- AlGeO3 (P-31m, no. 162), neutral oxygen vacancy: HSE total magnetic moment difference (cell with one vacancy minus perfect cell) 0.00 μB